When a gold interstitial (Auᵢ) in boron carbide (B₄C) (#8) is calculated with DFT-r2SCAN (remark: the spin is unsure; a lower state may be missing; this charge state isn't settled), the local magnetic moment on the Au atom in charge state +2, within its PAW sphere is 0.15 μ_B and the local magnetic moment on the Au atom in charge state -2, within its PAW sphere is 0.10 μ_B.